DFT results

r²SCAN+rVV10 gives tin ditelluride (space group P-3m1, #164) a cutoff MFP giving half of the total lattice thermal conductivity at 300 K by the BTE with the r2SCAN meta-GGA of 13.2 nm and a 4ph scattering rate Γ_4ph normalised by the total rate for heat-carrying modes at 300 K (BTE with r2SCAN force constants) of 7.3 %.

DFT-r2SCAN predicts that V3Mn3Si2 (space group R3m) has a shear modulus of elasticity of 113 GPa and a modulus of elasticity of 286 GPa.

DFT-r2SCAN predicts that Ca2FeN2 (space group C2/m, #12) has a volume of 16 Å³/atom.

r²SCAN+U predicts that Ba2V2Te2O11 (space group P21/m, #11) has a formation energy per atom of -2.3 eV/atom.

strained cells' stresses (r²SCAN) gives Ag2CdSnTe4 (space group I-4, #82) (temperature: 900, bands: hse06, carriers: electrons, doping: 19) a longitudinal (P-wave) modulus fed into AMSET of 59 GPa.

r²SCAN+rVV10 predicts that LaZn3As3 (space group Pnma, #62) has a density ρ of 6.31 g/cm³, a formation energy with respect to competing phases of -48 meV per atom and an E_coh of 3.35 eV/atom.

the Bethe-Salpeter equation (on r²SCAN's bands) predicts that orthorhombic calcium zirconate has a lowest singlet exciton binding energy from the Bethe–Salpeter equation of 0.565 eV, a singlet–triplet exchange splitting of the lowest exciton of 67.4 meV, a f_osc (first bright exciton, optimal polarization) of 3.4 per nm³, a total oscillator strength of the lowest bright exciton of 1.13 per nm³, an energy of the first non-dark singlet exciton relative to the lowest singlet of 18 meV and an E(first bright exciton) − E(S1) of 18 meV.

DFT-r2SCAN predicts that Sr3Be2O5 (space group P21/c, #14) has a total magnetic moment per atom of 0.0 μ_B/atom.

r²SCAN, for the best-conducting or the mean polarisation gives Sc4Bi3Se (space group Cmmm, #65) (remark: above a zero of ε1 at 0.69 eV that is too damped to count) a lowest plasmon energy for the most conductive or the average polarisation of 15.69 eV.

DFT-r2SCAN predicts that BaLaCuSe3 (space group Pnma, #62) has a density ρ of 5.67 g/cm³, a formation energy with respect to competing phases of -50 meV per atom and an E_coh of 4.78 eV/atom.

r²SCAN with the coupling to phonons gives Zr2As3Se (space group P4mm, #99) a r2SCAN electronic specific heat coefficient γ, including any spin-orbit correction of 3.60 mJ/(mol K²).

DFT-HSE06 predicts that NaAs (space group P212121, #19) has a calculated lowest direct bandgap of 1.22 eV.

DFT-r2SCAN predicts that Sc3N2S (space group P63/mmc) has a density ρ of 4.05 g/cm³, a formation energy with respect to competing phases of 21 meV per atom, an E_coh of 6.24 eV/atom and an electronic DOS g(EF) of 0.21 per eV per atom.

DFT-r2SCAN predicts that Co3AlSi5 (space group C2/c) has a total magnetic moment per atom of 0.0 μ_B/atom.

r²SCAN+rVV10 predicts that alpha-cobalt(II) iodide(10-13) (space group P-3m1, #164) has a surface formation energy of 0.2 J/m².

G0W0 from r²SCAN (with r²SCAN's spin-orbit coupling added) gives PbZrO4 (space group I41/a, #88) a calculated G0W0+SOC direct band gap of 3.12 eV and a calculated direct QP gap minus fundamental QP gap (G_0W_0, SOC included) of 0.00 eV.